Simulation summary

With PET-MAD-S 1.6 (machine-learned potential), we obtain for monoclinic Cd4La4SiGe3 (C2, no. 5) a lowest ω_opt(Γ) (< 0 if imaginary) of 30.04 cm⁻¹.